First-principles data

the gas-phase dissociative ionization e⁻ + InH(NMe2)2 → InH(NMe2)⁺ + NMe2 + 2 e⁻ was studied in r2SCAN-D4//ωB97X-D3(BJ) (remark: not checked against measurements), where its thermochemical threshold at 0 K equals 8.75 eV.